Compound & Space group & System & Theory & Electron affinity [eV] \\
\hline
MgZnSe2 & - & (11-20) film, about 8 Å thick ({110} on the underlying cubic axes) & HSE06+D3(BJ)-ATM & 3.3 \\
rhombohedral SnSi$_3$ (11$\bar{2}$0) & #160 & hydrogen-terminated film, 12.2 Å thick & DFT-LDA & 3.8 \\